non-crystalline InGaZnO₄, In atom (neighbours O at 2.07, 2.08, 2.10, 2.14 and 2.26 Å; nearest metal Zn at 2.96 Å; 5.43 Å from the defect) at an O vacancy holding one H (charge 0; as H on metal; the missing O was bonded to 1 In and 3 Zn; nearest metals Zn at 1.7 Å, Zn at 1.9 Å, Zn at 2.6 Å, In at 2.7 Å and Ga at 3.2 Å) | LAK on r2SCAN geometries (remark: a learned potential made the glass; this form is never the stable one in HSE06) | local s spin magnetization inside the PAW sphere: 0.003 electrons | p-orbital spin population in the atom's PAW sphere: 0.001 electrons | nd↑ − nd↓ in the atom's PAW sphere: 0.001 electrons
non-crystalline Ga₂O₃, Ga atom (neighbours O at 1.84, 1.87 and 1.90 Å; nearest metal Ga at 3.07 Å; 1.71 Å from the defect) with the most spin in its sphere at an O vacancy holding one H (charge 0; as H on metal; the missing O was bonded to 3 Ga; nearest metals Ga at 1.7 Å, Ga at 1.9 Å, Ga at 2.5 Å, Ga at 3.3 Å and Ga at 3.3 Å) | HSE06 on r2SCAN geometries (remark: a learned potential made the glass; this form is never the stable one in HSE06) | local s spin magnetization inside the PAW sphere: 0.205 electrons | p-orbital spin population in the atom's PAW sphere: 0.143 electrons | nd↑ − nd↓ in the atom's PAW sphere: 0.000 electrons